Computed values

compound & symmetry & functional & DOS near E$_F$ (about ±0.4 eV) [states/eV per atom] & ZrSi–ZrGe mixing energy (Cmcm endmembers as reference) [meV/atom] \\
\hline
Zr3Si2Ge & C2/c & GGA-PBEsol & 0.348 & 6.433 \\